{"formula": "cubic Gd3SnS", "sg": "Pm-3m, No. 221", "xc": "DFT-PBEsol", "density ρ [g/cc]": 7.602, "nearest-neighbor distance averaged over all atoms [angstrom]": 2.784, "a-axis lattice constant [angstrom]": 5.142, "⟨dNN⟩ (S site, 6-fold coordination) [angstrom]": 2.571}